Calculated properties

potassium strontium chloride K2SrCl4 in Pbam; r2SCAN+rVV10; K 3p PDOS per atom integrated over occupied states: 6.0; K 3p-band center vs. VBM (occupied states): -10.90 eV; Cl 3p PDOS per atom integrated over occupied states: 5.8; Cl 3p-band center vs. VBM (occupied states): -0.74 eV
vanadium molybdenum telluride V2MoTe6 in C2/m; r2SCAN+rVV10; DOS at E_F with SOC: 0.19 per eV per atom
intermetallic Zr2Cu5Zn12 in R-3m; DFT-r2SCAN; rigidity modulus: 62.3 GPa; E: 160 GPa; Poisson's ratio σ: 0.28; density: 7.99 g cm⁻³; K: 123 GPa; universal anisotropy factor A_U: 0.08
potassium lead rhodium oxide K2PbRh2O6 in C2/m; DFT-r2SCAN; Bader volume averaged over K sites: 18.5 Å^3; Bader volume averaged over Pb sites: 15.4 Å^3; Bader volume averaged over Rh sites: 12.5 Å^3; Bader volume averaged over O sites: 13.4 Å^3